Simulation summary

Compound, Space group, Case, Theory, Remark, Result
monolayer graphene in vacuum, -, "one impact of a neutral 25 eV F atom, 0 K slab, normal-incidence trajectory whose line lies 1.10 Å and 1.11 Å from two C atoms at the top, taken at the projectile's force maximum", PBEsol on r2SCAN geometries, "not checked against measurements; one trajectory, not a mean", potential energy (relative to the slab at rest and the projectile far away) 11.47 eV
β-Si3N4(0001) with respective NH2 and NH surface densities of 6.0 and 6.0 nm⁻², -, "reaction N-SiHCl2* + NH2 → N-SiCl2* + NH3 (hydrogen abstraction by a radical; following N-H* + SiHCl3 → N-SiHCl2* + HCl; the grafted Si is bonded to one NH of the surface), 1.50 nm² supercell", rev-vdW-DF2//r2SCAN+rVV10, not checked against measurements; no other adsorption site was searched, adsorption energy before reaction (negative if bound) -0.26 eV
hexagonal La2O3, P-3m1, "N-Ge pair (N_O–Ge_La), charge state +2, at the O site coordinated by 4 La at 2.37–2.45 Å", r2SCAN, such values missed their lab check, initial-state O 1s binding-energy shift from the perfect crystal (one atom 2.2 Å from the defect's centre) 2.19 eV; initial-state O 1s binding-energy shift from the perfect crystal (one atom 2.3 Å from the defect's centre) 1.02 eV; initial-state O 1s binding-energy shift from the perfect crystal (mean over 2 atoms 2.7 Å from the defect's centre) 1.06 eV; initial-state O 1s binding-energy shift from the perfect crystal (one atom 3.1 Å from the defect's centre) -0.17 eV; initial-state O 1s binding-energy shift from the perfect crystal (one atom 3.5 Å from the defect's centre) 0.29 eV; initial-state O 1s binding-energy shift from the perfect crystal (one atom 3.6 Å from the defect's centre) 0.24 eV
P substituting for Al at the Σ5 (210)[001] symmetric tilt grain boundary in CsCl-type RuAl, -, "substituting for Al 0.2 Å from the boundary plane, one solute atom per 1.19 nm²", r2SCAN, not checked against measurements, segregation energy from a substitutional site in bulk RuAl (negative if bound) -0.27 eV